Simulation summary

NbNiCd (F-43m)
functional: HSE06 hybrid DFT
remark: doubtful: it includes the strain energy of another functional's geometry
enthalpy of formation: 0.34 eV/atom

NaScS2 (P-3m1)
functional: PET-OMat-S (machine-learned potential)
enthalpy of formation: -1.72 eV/atom

chalcopyrite MgSiAs2
functional: PET-OMat-S (machine-learned potential)
enthalpy of formation: -0.30 eV/atom

CdSnS2 (R-3m)
functional: DFT (PBEsol)
enthalpy of formation: -0.51 eV/atom

Fr3HBrCl (C2/m)
functional: AM05
enthalpy of formation: -1.20 eV/atom

Sc2GeTe (P63/mmc)
functional: HSE06 hybrid DFT
enthalpy of formation: -1.21 eV/atom

Ti6PtIn (Pm-3)
functional: PET-MAD-S 1.6 (machine-learned potential)
enthalpy of formation: -0.42 eV/atom

VMo2AlN4 (P3m1)
functional: r²SCAN+SOC
enthalpy of formation: -0.78 eV/atom

YScIn2N4 (P-42m)
functional: PET-OMat-S (machine-learned potential)
enthalpy of formation: -0.76 eV/atom

BeCd3SeTe3 (Cm)
functional: r²SCAN+SOC
enthalpy of formation: -0.53 eV/atom

In2Al2AsSb3 (P-4m2)
functional: DFT (PBEsol)
enthalpy of formation: -0.12 eV/atom

Zr2SnPtTe8 (P3m1)
functional: r²SCAN+D3(BJ)
enthalpy of formation: -0.67 eV/atom

MgHgZnS3 (Imm2)
functional: DFT-LDA
remark: doubtful: it includes the strain energy of another functional's geometry
enthalpy of formation: -0.86 eV/atom

VMoO5 (P4/n)
functional: rVV10
enthalpy of formation: -2.30 eV/atom

Mg2La2Au2Si3Ge (C2)
functional: vdW-DF2
enthalpy of formation: -0.50 eV/atom

LaLuCu2O2Se2 (P4mm)
functional: DFT (PBEsol)
enthalpy of formation: -1.98 eV/atom